formula, system, theory, remark, energy of the final state relative to the neutral passivated site alone and an electron at the conduction edge of 4H-SiC [eV]
a Si dangling bond (backed by three C) near the interface of nitrided SiO2 on the polar faces of 4H-SiC, "0.7 Å into the 4H-SiC from interface 1, the Si face, (0001), of 4H-SiC against nitrided SiO2, total charge -1, reaction: Si-H → bare Si + H in a nearby bond", DFT (r2SCAN), one path at one site in one model; the same calculation in HSE06 missed its lab check, 4.34